Simulation summary

With PET-MAD-S 1.6 (machine-learned potential), we obtain for Ti3VAl2N2 (P3m1) a bulk modulus K of 140 GPa. With r²SCAN, we obtain for the (010) surface plane of La2WMoC3 (Cm) (3.4 Å film) an electron work function of 2.04 eV. Calculations on a neutral native F interstitial in Rb2TcF6 (P-3m1) (27-atom cell, from the pure elements) with PET-MAD-S 1.6 (machine-learned potential) yield a ΔEf of -1.93 eV. Calculations on a neutral Sb antisite on the In site (site 3 of 4) in In4Al4As5Sb3 (Cm) (32-atom cell, from the pure elements) with r²SCAN+D4+SOC (remark: doubtful: it includes the strain energy of another functional's geometry) yield a ΔEf of 2.00 eV. With r²SCAN, we obtain for Nb4Ru (R-3m) a N(E) within ~0.4 eV of EF of 0.650 states/eV per atom. Calculations on the neutral O vacancy (site 2 of 6) in ScZn3AlO6 (R3m) (33-atom cell) with HISS yield a calculated widest gap in the density of states around EF of 4.229 eV and a calculated energy of the lowest unoccupied state relative to the highest occupied state of 4.229 eV. With HSE, we obtain for HfWO5 (Pm) a calculated widest gap in the density of states around EF of 2.738 eV and a calculated energy of the lowest unoccupied state relative to the highest occupied state of 2.738 eV. With SOGGA11, we obtain for a Mg atom occupying an In lattice site in HfPd2In (P4/mmm) (under +1.6% of biaxial strain in the (001) plane (on the ordered crystal's own axes), 1 in 8) (remark: doubtful: it includes the strain energy of another functional's geometry) an energy of substitution of -0.42 eV. With GGA-PBEsol, we obtain for a Rh atom occupying a Ti lattice site in CsCl-type TiRu (1 in 16) an energy of substitution of 2.52 eV. With AM05, we obtain for a neutral interstitial N atom in NbVB (I4/mmm) (30-atom cell) a N(E) within ~0.4 eV of EF of 0.410 states/eV per atom. Calculations on the (010) surface of Ta11W (Cmmm) (20.8 Å film) with r²SCAN+SOC yield an electron work function of 4.83 eV. With HSE, we obtain for the (0001) surface plane of hcp Ba (P6_3/mmc) (7.1 Å film) a N(E) within ~0.2 eV of EF of 1.798 states/eV per atom. Calculations on an In atom occupying an Al lattice site in ScAl2Si (P4/mmm) (1 in 16) with r²SCAN yield a N(E) within ~0.4 eV of EF of 0.372 states/eV per atom. With r²SCAN, we obtain for the neutral Ti vacancy (next to 2 Bi and 10 Ti) in Ti7Bi (I4/mmm) (32-atom cell) a N(E) within ~0.4 eV of EF of 1.233 states/eV per atom. Calculations on SrCaPdNiAs4 (P1) with DFT-LDA (remark: doubtful: it includes the strain energy of another functional's geometry) yield an alloy formation enthalpy from the Amm2 parent compounds Sr2PdNiAs4 and Ca2PdNiAs4 of 3.250 meV/atom. With HSE, we obtain for the (001) surface plane of CoTi2S4 (C2/m) (15.3 Å film) (remark: doubtful: it includes the strain energy of another functional's geometry) a specific surface energy of 1.59 J/m^2.